Calculated properties

A surface Zn atom (bonded to 3 O, and to Cl of the adsorbate; 1.7 Å below the adsorbate-free surface's top heavy atom) beside reacted SiH2Cl2 (split into ClH2Si (on O and Zn) and Cl (on Ga)) on bare a-InGaZnO4 surface (coverage 0.86 per nm²) was studied in HSE06 ΔSCF on r2SCAN+rVV10 geometries (remark: its lab check passed, but had no case like this; one small patch, and a learned potential made the glass; its calibration, in a metal, may not carry over; other products may be lower), where its Zn 2p3/2 core-electron binding energy (CEBE) from the adsorbate-free substrate's vacuum level on a scale anchored to one measured line equals 1027.82 eV.